Calculated properties

* Cu self-diffusion along the Σ3 (112)[1-10] symmetric tilt grain boundary in fcc Cu: PBEsol (remark: the same calculation in r2SCAN missed its lab check) v_Cu migration energy, [1-10] direction 0.39 eV, v_Cu migration energy, [11-1] direction 0.69 eV, Cu self-interstitial migration energy along [1-10] 0.39 eV, Cu self-interstitial migration energy along [11-1] 0.42 eV